Computed values

According to r²SCAN+rVV10, Br$_{3}$CdIn (Pnma, No. 62) has a calculated density of 5.16 g/cm³, an energy relative to competing phases of 40 meV per atom and an atomisation energy per atom of 2.57 eV atom⁻¹. According to r²SCAN+rVV10, Cs2NaSbSe4 (I-42m) has a low-frequency dielectric constant of 7. According to HSE06+D3, LiCaSb (Pnma) has an E$_{f}$ of -1.2 eV atom⁻¹. According to hybrid DFT (HSE06), cubic potassium borohydride (F$\bar{4}$3m, No. 216) has a theoretical E$_{g}$^dir of 7.71 eV. According to r²SCAN+rVV10, BaMgNa$_{2}$P (P4/nmm, No. 129) has a theoretical E$_{gap}$ of 0.0 eV. At the r²SCAN+rVV10 level, Au$_{2}$Bi$_{2}$CuK$_{3}$ (C2/m, No. 12) shows an E$_{f}$ of -0.3 eV atom⁻¹. According to DFT (r2SCAN), GaLi$_{2}$Mg (Fm$\bar{3}$m, No. 225) has a mean atomic volume of 16 Å³ per atom. According to r²SCAN+rVV10, NiP$_{2}$Sr (Cmcm, No. 63) has a calculated density of 3.61 g/cm³, an energy relative to competing phases of 290 meV per atom, an atomisation energy per atom of 4.12 eV atom⁻¹ and a total density of states (TDOS) at E$_{F}$ of 0.55 per eV per atom. According to hybrid DFT (HSE06), HgS$_{4}$W$_{2}$ (P$\bar{6}$m2, No. 187) has a theoretical E$_{g}$^dir of 2.25 eV. According to Boltzmann equation in PET-MAD, on a structure that the potential relaxed and DFT didn't, BaScSiP3 (Cmcm) (temperature: 300) has an off-diagonal share of the lattice thermal conductivity at room temperature in an MLIP-based BTE calculation of 3 %, a relative contribution of four-phonon processes to the scattering of heat-carrying modes at room temperature, from the Boltzmann transport equation with a machine-learned potential of 6 % and a phonon mean free path at 50% cumulative lattice thermal conductivity at room temperature (BTE, machine-learning potential) of 20.3 nm. At the a symmetry test for piezoelectricity level, Br$_{3}$CaISr (P2$_{1}$/c, No. 14) shows an absolute c-axis piezoelectric strain coefficient d$_{33}$ of 0.0 pC/N, a maximum thickness-mode coupling k_t² for longitudinal bulk acoustic waves of 0.0 %, a maximum longitudinal piezoelectric coefficient d$_{33}$ of 0.0 pC/N, a piezoelectric coefficient e$_{33}$ along the direction of its maximum of 0.00 C/m2, a maximum effective transverse piezoelectric coefficient e$_{31}$,f of 0.00 C/m2 and a maximum piezoelectric voltage constant g$_{33}$ of 0 mV m/N. At the phonons alone in PBEsol, at 300 K level, H$_{3}$NaRh (Pm$\bar{3}$m, No. 221) shows an electron mean free path at room temperature of 88.8 nm. At the hybrid DFT (HSE06) level, AlClSe (P2$_{1}$/m, No. 11) shows a theoretical E$_{g}$^dir of 4.20 eV. According to DFT (r2SCAN), M-Nb2O5 (I4/mmm) has a theoretical Kane energy at the minimum direct band gap of 0.00 eV. According to r²SCAN+rVV10, LiLaO2 (P4/nmm) has a mean atomic volume of 17 Å³ per atom. According to r²SCAN+rVV10, Hf$_{2}$Se$_{4}$Sr (P2/m, No. 10) has an E$_{f}$ of -1.7 eV atom⁻¹.